DFT results

hybrid DFT (HSE06) run on wurtzite aluminum nitride (P6_3mc), Al_i, charge 0, spin 1/2, about Cs symmetry, nucleus: N with 4 Al at 1.85 to 1.90 Å, 3.65 Å from the atom with the most spin finished: ¹⁴N isotropic hyperfine coupling constant = 29.6 MHz, nitrogen-14 anisotropic hyperfine parameter (A∥ − a)/2 = 2.66 MHz, CQ(¹⁴N) = -0.40 MHz, quadrupolar asymmetry parameter ηQ = 0.19, Voronoi atomic spin population ρ = 0.066 electrons, l = 0 projected spin population in the atom's PAW sphere = 0.010 electrons
hybrid DFT (HSE06) run on β-silicon nitride, B_Si–B_Si pair, charge -1, spin 1/2, about Cs symmetry, nucleus: N with 1 B at 1.60 Å and 2 Si at 1.73 Å, 2.7 Å from the atom with the most spin, mean of 2 alike finished: ¹⁴N isotropic hyperfine coupling constant = 3.04 MHz, nitrogen-14 anisotropic hyperfine parameter (A∥ − a)/2 = 1.01 MHz, CQ(¹⁴N) = -2.66 MHz, quadrupolar asymmetry parameter ηQ = 0.42, Voronoi atomic spin population ρ = 0.015 electrons, l = 0 projected spin population in the atom's PAW sphere = 0.001 electrons
r²SCAN on HSE06 geometries run on sinoite (disilicon dinitride oxide), C_N–H_i pair, charge -1, spin 1/2, about C1 symmetry, nucleus: N with 3 Si at 1.68 to 1.74 Å, 2.27 Å from the atom with the most spin (remark: this charge is never the stable one; in a test radical the isotropic part was over 25% off the all-electron value) finished: ¹⁴N isotropic hyperfine coupling constant = 8.71 MHz, nitrogen-14 anisotropic hyperfine parameter (A∥ − a)/2 = 1.71 MHz
r²SCAN on HSE06 geometries run on quartz-type germanium oxide, N_O, charge +1, spin 1, about C1 symmetry, nucleus: N with 2 Ge at 1.93 to 1.95 Å, part of the defect and with the most spin (remark: a lower, rearranged state exists; in a test radical the isotropic part was over 25% off the all-electron value) finished: ¹⁴N isotropic hyperfine coupling constant = 57.4 MHz, nitrogen-14 anisotropic hyperfine parameter (A∥ − a)/2 = -21.7 MHz
hybrid DFT (HSE06) run on alpha-quartz silicon dioxide, N_O–H_i pair, charge -1, spin 1/2, about C1 symmetry, nucleus: N with 1 H at 1.08 Å and 2 Si at 1.67 Å, part of the defect, 1.08 Å from the atom with the most spin (remark: this charge is never the stable one) finished: ¹⁴N isotropic hyperfine coupling constant = 61.8 MHz, nitrogen-14 anisotropic hyperfine parameter (A∥ − a)/2 = 3.70 MHz, CQ(¹⁴N) = -2.79 MHz, quadrupolar asymmetry parameter ηQ = 0.41, Voronoi atomic spin population ρ = 0.083 electrons, l = 0 projected spin population in the atom's PAW sphere = 0.020 electrons
PBEsol on HSE06 geometries run on InGaZnO4 (P2/m), Li on Zn's site next to N on O's site, Ga and Zn ordered in rows, charge +1, spin 1/2, on the O site with 2 Ga and 2 Zn at a mean 2.03 Å, about C1 symmetry, nucleus: N with 1 O at 1.35 Å and 2 Ga at 1.90 to 2.10 Å, part of the defect and with the most spin (remark: this charge is never the stable one) finished: ¹⁴N isotropic hyperfine coupling constant = 13.7 MHz, nitrogen-14 anisotropic hyperfine parameter (A∥ − a)/2 = 23.6 MHz, CQ(¹⁴N) = -4.15 MHz, Voronoi atomic spin population ρ = 0.456 electrons
PBEsol on HSE06 geometries run on carbon (Fd-3m), N_C–v_C pair, charge -2, spin 1/2, about Cs symmetry, nucleus: N with 3 C at 1.46 Å, part of the defect, 2.73 Å from the atom with the most spin finished: ¹⁴N isotropic hyperfine coupling constant = -1.88 MHz, nitrogen-14 anisotropic hyperfine parameter (A∥ − a)/2 = -0.15 MHz, CQ(¹⁴N) = -6.99 MHz, Voronoi atomic spin population ρ = 0.006 electrons
PBEsol on HSE06 geometries run on wurtzite gallium(III) nitride (P6_3mc), Cr_Ga, charge 0, spin 3/2, about C1 symmetry, nucleus: N with 3 Ga at 1.95 Å and 1 Cr at 1.96 Å, 1.96 Å from the atom with the most spin finished: ¹⁴N isotropic hyperfine coupling constant = -2.42 MHz, nitrogen-14 anisotropic hyperfine parameter (A∥ − a)/2 = -0.73 MHz, CQ(¹⁴N) = -0.16 MHz, Voronoi atomic spin population ρ = 0.010 electrons
DD-PBE0 on HSE06 geometries run on boron nitride (F-43m), v_B, charge 0, spin 3/2, about Td symmetry, nucleus: N with 3 B at 1.52 Å, with the most spin, mean of 4 alike finished: ¹⁴N isotropic hyperfine coupling constant = 17.2 MHz, nitrogen-14 anisotropic hyperfine parameter (A∥ − a)/2 = 10.7 MHz, CQ(¹⁴N) = 2.17 MHz, Voronoi atomic spin population ρ = 0.604 electrons
r²SCAN on HSE06 geometries run on diamond cubic Si (Fd-3m), B on Si's site next to N on Si's site, charge -1, spin 1/2, about C3v symmetry, nucleus: N with 3 Si at 1.83 to 1.84 Å, part of the defect, 3.48 Å from the atom with the most spin (remark: sensitive to the k-mesh; in a test radical the isotropic part was over 25% off the all-electron value) finished: ¹⁴N isotropic hyperfine coupling constant = 30.5 MHz, nitrogen-14 anisotropic hyperfine parameter (A∥ − a)/2 = 0.37 MHz
hybrid DFT (HSE06) run on 4H-silicon carbide, N_i–O_i pair, 4H polytype, charge +2, spin 1/2, about Cs symmetry, nucleus: N with 2 C at 1.39 to 1.43 Å and 1 Si at 1.68 Å, part of the defect and with the most spin finished: ¹⁴N isotropic hyperfine coupling constant = 19.0 MHz, nitrogen-14 anisotropic hyperfine parameter (A∥ − a)/2 = 20.9 MHz, CQ(¹⁴N) = 2.61 MHz, quadrupolar asymmetry parameter ηQ = 0.25, Voronoi atomic spin population ρ = 0.353 electrons, l = 0 projected spin population in the atom's PAW sphere = 0.011 electrons